First-principles data

- σ-Nb2Pt, (221)-oriented surface: r2SCAN surface energy γ 2.56 J m-2
- Ir1 La2 Ni3 (space group R-3m, #166), (10-14)-oriented surface, no spin: r2SCAN surface energy γ 1.28 J m-2
- Al1 Cu3 Pt4 (space group I4/mmm, #139), (112)-oriented surface: r2SCAN surface energy γ 1.94 J m-2
- Bi2 S1 Sc3 (space group Immm, #71), (010)-oriented surface: r2SCAN surface energy γ 0.45 J m-2
- YS2 (space group C2/m), (11-1) surface: r2SCAN surface energy γ 0.53 J m-2
- Gd1 Mn3 O12 V4 (space group Im-3, #204), (310)-oriented surface: r2SCAN+rVV10 surface energy γ 1.66 J m-2
- RaCrO4 (space group I41/a), (001) surface, no spin: r2SCAN surface energy γ 0.38 J m-2
- Magnéli phase V4O7, (001)-oriented surface: r2SCAN+U+rVV10 surface energy γ 1.39 J m-2
- Al1 Pt15 Sn4 (space group P4/mmm, #123), (112)-oriented surface: r2SCAN surface energy γ 1.67 J m-2
- S3 Sc2 (space group Fddd, #70), (102)-oriented surface: r2SCAN surface energy γ 0.68 J m-2
- B2 Mo1 Ni1 (space group Pnma, #62), (102)-oriented surface, no spin: r2SCAN surface energy γ 2.95 J m-2
- Ba7 F34 Fe7 (space group C2/m, #12), (11-1)-oriented surface: r2SCAN surface energy γ 0.55 J m-2
- Cu9 Sn2 Y1 (space group P4/mbm, #127), (001)-oriented surface: r2SCAN surface energy γ 1.31 J m-2
- Ba3Sn5 (space group Cmcm), (100) surface: r2SCAN surface energy γ 0.55 J m-2
- La2 Pb1 Pd2 (space group P4/mbm, #127), (201)-oriented surface: r2SCAN surface energy γ 0.87 J m-2
- Fe1 Pt1 Sb4 (space group P2/m, #10), (110)-oriented surface: r2SCAN surface energy γ 0.74 J m-2
- Os4 Zr11 (space group Fm-3m, #225), (311)-oriented surface: r2SCAN surface energy γ 2.00 J m-2
- Al2 La1 Zn2 (space group I4/mmm, #139), (103)-oriented surface: r2SCAN surface energy γ 1.35 J m-2
- Hg1 In4 Se3 (space group Pmn2_1, #31), (010)-oriented surface: r2SCAN surface energy γ 0.25 J m-2
- B1 Cd11 Hg12 O24 (space group C2/m, #12), (11-1)-oriented surface: r2SCAN (remark: perhaps lowered by a distortion) surface energy γ 0.18 J m-2
- Co8 V1 Y3 (space group R3m, #160), (0001)-oriented surface, another cut: r2SCAN surface energy γ 1.64 J m-2
- Ba2 S6 Ti1 V1 (space group P-3m1, #164), (01-11)-oriented surface: r2SCAN (remark: may be polar) surface energy γ 0.52 J m-2
- Ba1 O3 W1 (space group Pm-3m, #221), (100)-oriented surface: r2SCAN+rVV10 surface energy γ 1.55 J m-2
- As2 Ba1 Cu1 (space group Cmcm, #63), (110)-oriented surface: r2SCAN+rVV10 surface energy γ 0.80 J m-2